First-principles data

evGW0 predicts that ordered Mg0.75Zn0.25O (Cm, no. 8) has a calculated electronic band gap of 5.8 eV.
a search for surface states (r2SCAN) predicts that ordered ZnGeAs0.5P1.5 (C2, no. 5) (face: (1 1 -1), atoms: as cut) has a calculated part of the energy gap E_g taken up by surface states of 1.34 eV.
r2SCAN+rVV10 predicts that CuMg2GaS4 (I-42m, no. 121) has a G of 26 GPa and a Young's modulus (Y) of 70 GPa.
an optimally tuned hybrid (PBE-based, with a spin-orbit correction) gives yttrium sulfate (R-3c, no. 167) an excess of the minimum direct energy gap over E_g as predicted by the optimally tuned hybrid of 0.00 eV.
r2SCAN predicts that a dilute solid solution of zinc in ordered Co3Ge0.5Si0.5 (P4/mmm, no. 123) has a relaxation volume of Zn on the Si site of 2.8 Å³.
r2SCAN+U gives Sr4Mg3BeCo4(PO4)8 (P1, no. 1) a calculated electronic band gap of 3.3 eV.
r2SCAN predicts that K3InP2 (Ibam, no. 72) has a bulk modulus B_0 of 20 GPa.
r2SCAN predicts that Sc5Sb3S (P63/mcm, no. 193) has a mean atomic volume of 21 Å^3/atom.
an optimally tuned hybrid (PBE-based, with a spin-orbit correction) predicts that Mg2CdSeS2 (Cmc21, no. 36) has an excess of the minimum direct energy gap over E_g as predicted by the optimally tuned hybrid of 0.00 eV.
r2SCAN+rVV10 predicts that Pb31MoSe32 (I4/mmm, no. 139) has a formation energy from the elements of -0.6 eV atom⁻¹.
r2SCAN+rVV10 gives a neutral Zn vacancy in Zn2SiSe4 (I-4) (Zn-rich) a formation energy E_f of 3.0 eV.
r2SCAN gives a (110) slab of La2MgAl7 (P-4m2, no. 115) a workfunction of 3.9 eV.
r2SCAN predicts that a (10-11) slab of Ba5Zn5In (P-6m2, no. 187) (remark: perhaps lowered by a distortion) has a specific surface energy of 0.5 J/m².
r2SCAN+rVV10 gives ScSbTe3 (P21/m, no. 11) a formation energy from the elements of -0.8 eV atom⁻¹.
r2SCAN gives the (131) surface of K2ThTe3 (C2/m) a specific surface energy of 0.3 J/m².
r2SCAN predicts that a (110) slab of Y3AlO6 (Cmc21, no. 36) (against: Si) has a semilocal ionization energy of 5.47 eV and a semilocal EA of 0.36 eV.
r2SCAN predicts that Y2TaRu5B2 (P4/mbm, no. 127) has a bulk modulus B_0 of 218 GPa.
r2SCAN gives LuMn6Al6 (Imm2, no. 44) a G of 80 GPa and a Young's modulus (Y) of 186 GPa.
r2SCAN+rVV10 gives Ba2CuO3 (Immm, no. 71) a site magnetic moment (max.) of 0.41 Bohr magnetons, a saturation magnetization of 0.00 T and a magnetic energy difference ΔE = E_other − E_FM (lowest-energy other order) of -51 meV per magnetic atom.
r2SCAN+rVV10 predicts that Ag2InAlTe2Se2 (C2) has a G of 14 GPa and a Young's modulus (Y) of 39 GPa.
r2SCAN gives CuHg2GaS4 (I-4, no. 82) an interband spacing to the next-higher band at the electron band edge of 2.18 eV, a minimum energy spacing between the highest and second-highest valence bands near the band edge of 0.00 eV, a smallest principal effective mass of holes of 0.90 m0, a highest hole effective mass in any crystal direction of 0.97 m0, an energy separation between the VBM and the opposite-spin valence band edge of 0.00 eV and an energy separation between the highest and second-highest valence bands at the VBM k-point of 0.00 eV.
r2SCAN+rVV10 predicts that calcium nitride (R-3c, no. 167) has a theoretical density of 2.74 g/cm³, an E_hull (compound itself excluded from the hull) of 14 meV per atom and an E_coh per atom of 4.23 eV atom⁻¹. Experiment gives Ca3N2 (cubic, Ia-3) a density of 2.63 g/cm³ (X-ray).
G0W0 with spin-orbit coupling gives Pt2SeS (P-4m2) a calculated electronic band gap of 1.1 eV.
r2SCAN predicts that Ca2Rh2Al (Immm) has a transport spin polarisation P_t (negative for minority spin) of 0.00 %, a smallest unscreened plasma frequency for any polarisation direction of 3.52 eV, a maximum directional plasma frequency ω_p,max of 5.78 eV, a resistivity–mean free path product of 14.8 10⁻¹⁶ Ω m², a resistivity × electron MFP, best axis of 10.8 10⁻¹⁶ Ω m² and a (ρλ)_max (worst axis) of 23.5 10⁻¹⁶ Ω m².